According to VASP (PBE-TS), the SiO₂ molecular sieve with the ATO structure at 4 bar and 402 K (20% Xe in Kr, emptied to 0.02 bar) has a working capacity (WC) of 0.668 mmol/g.